Computed values

According to r²SCAN+rVV10, Cs$_3$Rb$_3$BaI$_8$ (space group R$\bar{3}$m) has a zz component of the Cs electric-field-gradient tensor in its principal axis system of -2.80 ×10²¹ V/m², an asymmetry parameter η of the Cs EFG tensor of 0.29, a size of the Cs NMR quadrupolar coupling C$_Q$ of 0.232 MHz, a highest nuclear quadrupole resonance frequency of cesium of 0.049 MHz, a zz component of the Rb electric-field-gradient tensor in its principal axis system of 0.83 ×10²¹ V/m² and an asymmetry parameter η of the Rb EFG tensor of 0.48. At the r²SCAN+rVV10 shifted to the HSE06 gap level, orthorhombic Rb₂PdI₃F (space group Amm2) shows a calculated offset of the absorption onset above the band gap of 0.93 eV, a direct optical absorption onset E$_{onset}$ at 10 μm⁻¹ of 2.59 eV, an α$_{direct}$ at λ = 589 nm of 0.014 per μm and a photovoltaic efficiency limit of a 0.5 μm film from direct optical transitions of 7.7 %. At the r²SCAN+rVV10 level, TmInSnCl6 (space group P312) (remark: 4f levels left out) shows a formation energy relative to the convex hull of 53 meV atom⁻¹, a ρ of 3.63 g/cc and a ΔH$_f$ (incl. SOC) of -1.785 eV/atom. At the r²SCAN+rVV10 level, SnCl$_2$·2H$_2$O (space group P2$_1$/c) shows a ΔE$_f$ of -1.14 eV/atom. In the lab, it shows a formation enthalpy of -921.3 kJ/mol for SnCl2(H2O)2 (298 K). At the r²SCAN level, TbRhGe (space group Pnma) shows a DOS at E$_F$ of 0.42 per eV per atom. According to r²SCAN, VCuZn$_6$ (space group P4/mmm) has a magnetic moment of 0.00 μB/atom. At the r²SCAN level, Mg$_3$Pd$_2$Ag$_2$ (space group C2/m) shows a ⟨q$_{Bader}$⟩(Mg) of 1.57 e, a ⟨q$_{Bader}$⟩(Pd) of -1.57 e and a ⟨q$_{Bader}$⟩(Ag) of -0.78 e. According to r²SCAN, Ra$_2$Cr$_2$OSe$_2$F$_2$ (space group I4/mmm) has a magnetic moment of 0.00 μB/atom. According to r²SCAN, Mg5ZrAu4 (space group P4/mmm) has a volume scaling exponent of the magnetic moment of 1.54 and a bulk modulus (K) of 84.7 GPa. According to HSE06, FePaOsO$_6$ (space group C2/c) has a magnitude of the largest Fe magnetic moment within atomic spheres of 3.43 μ_B, a magnitude of the largest Os magnetic moment within atomic spheres of 1.33 μ_B and a magnitude of the largest O magnetic moment within atomic spheres of 0.10 μ_B. According to r²SCAN+rVV10, Cs$_3$GeCl$_6$ (space group P2$_1$/c) has a per-atom electron population of the occupied Cs(5p) states of 6.0, a centroid of the occupied Cs 5p PDOS (E$_{VBM}$ = 0) of -7.97 eV, a per-atom electron population of the occupied Ge(4s) states of 1.6, a centroid of the occupied Ge 4s PDOS (E$_{VBM}$ = 0) of -7.41 eV, a per-atom electron population of the occupied Ge(4p) states of 1.7 and a per-atom electron population of the occupied Cl(3p) states of 5.6. At the r²SCAN level, Ta$_3$V$_3$Ir$_2$ (space group Pmm2) shows a 450 nm reflectance of 63 %, a 550 nm reflectance of 66 %, a 633 nm reflectance of 66 % and a 650 nm reflectance of 66 %. At the r²SCAN shifted to the HSE06 gap level, bismuth trioxide (space group P4$_2$/nmc) shows a n(0) of 2.37, an ε$_{inf}$ of 5.63, a refractive index at 589 nm of 2.50, a long-wavelength birefringence of 0.011, a birefringence Δn at 589 nm of 0.016 and a direct optical absorption onset E$_{onset}$ at 1 μm⁻¹ of 2.79 eV. In the lab, Bi2O3 (cubic) shows a refractive index of 2.42 (at 589 nm). At the r²SCAN level, YCu$_2$Zn$_4$ (space group I4/mmm) shows a hyperbolic spectral bandwidth Δ(ħω) of 0.00 eV and an interband ε$_2$ averaged over 800–2500 nm of 30. At the r²SCAN+rVV10 level, Fr$_2$TlYI$_6$ (space group Fm$\bar{3}$m) shows a per-atom electron population of the occupied Tl(6s) states of 1.9, a centroid of the occupied Tl 6s PDOS (E$_{VBM}$ = 0) of -3.65 eV, a per-atom electron population of the occupied Tl(6p) states of 1.1, a per-atom electron population of the occupied Y(4d) states of 1.8, a per-atom electron population of the occupied I(5p) states of 5.4 and a centroid of the occupied I 5p PDOS (E$_{VBM}$ = 0) of -1.39 eV. According to r²SCAN shifted to the HSE06 gap, Li$_2$U$_4$W$_4$O$_{25}$ (space group C2/c) has a n(0) of 2.07, an ε$_{inf}$ of 4.28, a refractive index at 589 nm of 2.13, a long-wavelength birefringence of 0.067, a birefringence Δn at 589 nm of 0.075 and an Abbe number (ν$_d$) of 23. At the HSE06 level, BaIrTeO$_6$ (space group P312) shows a calculated smallest valence-to-conduction band separation at the same k-point of 1.80 eV. According to r²SCAN, BaCu$_2$Ga$_2$Al (space group Cmcm) has an average Bader volume per Ba atom of 25.7 Å³, an average Bader volume per Cu atom of 16.5 Å³, an average Bader volume per Ga atom of 20.2 Å³ and an average Bader volume per Al atom of 13.1 Å³. At the r²SCAN shifted to the HSE06 gap level, AgCdRhCl$_6$ (space group P$\bar{3}$1c) shows a refractive index at 589 nm (E ⊥ c) of 2.23 and a refractive index at 589 nm for light polarized along c of 2.24. At the r²SCAN shifted to the HSE06 gap level, CsHgCdF$_6$ (space group C2/m) shows an index of refraction at 6° to the a-axis for a wavelength of 589 nm of 2.07, a refractive index at 589 nm for light polarized along b of 1.61 and a refractive index at 589 nm approximately along c* of 1.96. At the r²SCAN level, V$_6$MnSi (space group Pm$\bar{3}$) (remark: metallic, and in good metals electrons carry most of the heat) shows a Pugh ratio (K/G) of 1.63, a longitudinal sound velocity of 7.06 km/s, a sound velocity v$_T$ (shear mode) of 4.10 km/s, an average acoustic velocity of 4.55 km/s, a Debye temp. of 579 K and a theoretical minimum κ$_L$ of 1.5 W/(m·K). At the r²SCAN+rVV10 level, ordered Cs$_{0.25}$K$_{0.75}$I (space group P2/c) shows a formation energy relative to the convex hull of 21 meV atom⁻¹, a cohesive energy per atom of 2.87 eV/atom, a ρ of 3.39 g/cc and a ΔH$_f$ (incl. SOC) of -1.685 eV/atom. According to r²SCAN, RhPtCu (space group P3m1) has a per-atom electron population of the occupied Rh(4d) states of 8.2, a normalized first moment of the occupied Rh 4d projected density of states about E$_F$ of -2.97 eV, a per-atom electron population of the occupied Pt(5d) states of 9.0, a normalized first moment of the occupied Pt 5d projected density of states about E$_F$ of -3.60 eV, a per-atom electron population of the occupied Cu(3d) states of 9.8 and a normalized first moment of the occupied Cu 3d projected density of states about E$_F$ of -2.39 eV. At the r²SCAN level, FeNiB (space group Pnma) shows a zz component of the Fe electric-field-gradient tensor in its principal axis system of -1.88 ×10²¹ V/m², an asymmetry parameter η of the Fe EFG tensor of 0.59, a zz component of the Ni electric-field-gradient tensor in its principal axis system of 1.45 ×10²¹ V/m², an asymmetry parameter η of the Ni EFG tensor of 0.31, a size of the Ni NMR quadrupolar coupling C$_Q$ of 5.70 MHz and a highest nuclear quadrupole resonance frequency of nickel of 2.90 MHz. According to r²SCAN, Ba2Pt4CuGe3 (space group P-4m2) has a real permittivity ε′ at 633 nm of -2.6 and an imaginary part of the dielectric function at 633 nm of 12. According to r²SCAN+rVV10, CrGeS3 (space group P21/m) has a mean atomic volume of 18.8 Å^3/atom. At the r²SCAN level, MgZr3Ir4 (space group R-3m) shows a magnetic moment of 0.14 μB/atom. According to r²SCAN, Ta$_2$NbMo$_2$ (space group C2/m) has an average Bader volume per Ta atom of 16.7 Å³, an average Bader volume per Nb atom of 15.5 Å³ and an average Bader volume per Mo atom of 18.0 Å³. At the r²SCAN level, Tl2AgCu2F7 (space group I4/mmm) shows a nearest-neighbour Cu–F distance of 1.90 Å, a nearest-neighbour Ag–F distance of 2.75 Å and a nearest-neighbour Tl–F distance of 2.86 Å. According to HSE06, spinel CdCr2O4 (space group Fd-3m) has a magnitude of the largest Cr magnetic moment within atomic spheres of 2.51 μ_B. At the r²SCAN+rVV10 level, KIn$_3$Cl$_4$ (space group P2/c) shows a zz component of the K electric-field-gradient tensor in its principal axis system of -1.18 ×10²¹ V/m², an asymmetry parameter η of the K EFG tensor of 0.69, a size of the K NMR quadrupolar coupling C$_Q$ of 1.73 MHz and a highest nuclear quadrupole resonance frequency of potassium of 0.929 MHz. According to r²SCAN+rVV10, strontium monotelluride (space group P6$_3$/mmc) has an ab-plane effective electron mass of 0.35 m_e and an electron effective mass along the c axis of 0.63 m_e.